Computed values

Q: What does mBJ give for a neutral missing tungsten atom in TiWN₂ (space group Pmm2) (32-atom cell)?
A: The calculated gap between filled and empty levels is 0.000 eV.

Q: What does PBEsol give for TiMoN2O2 (space group C2/m)?
A: The lattice constant a is 12.69 Å, the lattice constant b is 3.722 Å, the lattice constant c is 6.592 Å, the density is 4.549 g/cm³, the mean distance to the nearest neighbour is 1.846 Å and the β of the conventional cell is 107.1 °.

Task: estimate the HSE06 result for the (100) surface of Y2Sc2InN5 (space group C2/m) (9.6 Å film).
Answer: ionization potential 3.14 eV

Task: estimate the PBE result for a neutral Al vacancy (site 3 of 4) in Al4N3P (space group Pm) (under +1.5% of biaxial strain in the (001) plane (on the ordered crystal's own axes), 32-atom cell, from the pure elements).
Answer: formation energy 4.74 eV

Q: What does PBEsol give for a neutral missing barium atom in perovskite BaSnO₃ (35-atom cell, from the pure elements)?
A: The formation energy is 9.10 eV.

Task: estimate the LDA result for Bi substituting for W (site 2 of 2) in TaW2MoSe8 (space group P3m1) (12.5% Bi).
Answer: density of states within about 0.4 eV of the Fermi level 0.319 states/eV per atom

Task: estimate the PBE result for a substitutional gallium impurity at the silicon site (site 2 of 2) in TiSiO₄ (space group P2) (1 in 6).
Answer: net spin moment of the cell 1 μB and largest spin moment on one atom 0.099 μB

Task: estimate the PBE result for the TiTa₃C₃(112̄0) surface (space group R3m) (4.6 Å film).
Answer: work function 3.55 eV

Task: estimate the PBEsol result for the Co(1 1 1) surface (space group Fm3̄m) (4.0 Å film).
Answer: density of states at the Fermi level 0.738 states/eV per atom, spin polarisation near the Fermi level -58.72 % and largest spin moment on one atom 1.662 μB

Task: estimate the HSE06@PBE result for the (11-20) surface of NaTaN2 (space group R-3m) (9.3 Å film).
Answer: ionization potential 4.52 eV

Q: What does PBE+D3(BJ) give for a nanosheet of HfTiAs₂Br₂ (space group Pm) (2 layers) (remark: doubtful)?
A: The electron affinity is 3.79 eV.

Task: estimate the PBE result for half-Heusler HfNiPb.
Answer: volume 19.9 Å³ per atom

Q: What does MEAM (force field) give for the fcc Ca(1 1 0) surface (space group Fm3̄m) (5.9 Å film)?
A: The surface energy is 0.46 J/m².

Task: estimate the PBEsol result for the (010) surface of Ga4AlAs4Sb (space group Cm) (4.1 Å film).
Answer: electron affinity 3.74 eV

Q: What does PBEsol give for Cd4Te2SeS (space group P-42m)?
A: The longitudinal speed of sound in a polycrystal is 3.488 km/s, the transverse speed of sound in a polycrystal is 1.630 km/s and the elastic Debye temperature is 176.1 K.

Q: What does PBE give for a film with its surfaces parallel to the (001) planes of Cr (about 10 Å thick, with Co for the outermost Cr)?
A: The mean distance to the nearest neighbour is 2.419 Å, the height between the outermost atoms is 8.257 Å and the distance from a replaced site to the nearest atom of the rest of the film is 2.385 Å.

Task: estimate the PBEsol result for GeHf₂O₆ (space group C222) (remark: doubtful).
Answer: hole mass (harmonic mean over directions) 2.801 m_e

Task: estimate the PBE result for CdO (space group Fm3̄m).
Answer: lattice constant a 4.783 Å, density 7.795 g/cm³, mean distance to the nearest neighbour 2.391 Å and mean distance from Cd to its 6 nearest neighbours 2.391 Å
Experimentally, it has a = 4.68 Å (cubic) and a density of 8.2386 g/cm³ (rock salt, 300 K, X-ray density).

Q: What does SCAN give for Mo₅As₄ (space group I4/m)?
A: The density of states within about 0.4 eV of the Fermi level is 0.432 states/eV per atom.

Task: estimate the PBE result for TaNb₃O₈ (space group Cmmm).
Answer: volume 11.9 Å³ per atom

Task: estimate the PBE result for the 9R-ZnS(112̄0) surface (space group R3m) (3.7 Å film).
Answer: ionization potential 6.38 eV
In experiments on ZnS (phase not stated), the ionisation energy is 7.5 eV.

Q: What does WC give for In₅GaPSb₄As (space group Cm)?
A: The energy of mixing from In5GaPSb5 and In5GaPAs5 in the Cm structure is 4.923 meV/atom.

Task: estimate the PBEsol result for a neutral missing magnesium atom (next to 12 Cu, 2 Mg and 2 Pd) in Mg₃PdCu₈ (space group P4̄m2) (24-atom cell).
Answer: mean outward shift of the defect site's first shell of neighbours -0.017 Å and largest shift of a host atom 0.180 Å

Task: estimate the r²SCAN result for Pb substituting for Al (site 3 of 3) in GaAlAs2 (space group P3m1) (1 in 12) (remark: doubtful: the moment doesn't fit the electron count, so bands are partly filled on this k-mesh).
Answer: net spin moment of the cell 0.732 μB and largest spin moment on one atom 0.078 μB